a mean-field microkinetic model on RPBE//rev-vdW-DF2 (worse than guessing on published processes) run on thermal ALD of ScSi on Sc/Si-terminated ScSi(010) (axes c < a < b) from ScCp3, then SiH4, doses: 10 Pa for 2 s then 100 Pa for 10 s, with 5 s purges (remark: this model missed its lab check; the model has no silicide that is richer in Si; the precursor already loosens a ligand as it lands; the model has no sink for the precursor's carbon, so any that stays limits growth; no growth of ScSi, with solid SiC favoured; that may be false, as this functional puts deposition too far uphill) finished: net growth per cycle (GPC) of Sc at 200 °C = 0.00 atoms/nm², net growth per cycle (GPC) of Sc at 300 °C = 0.00 atoms/nm², net growth per cycle (GPC) of Sc at 400 °C = 0.00 atoms/nm²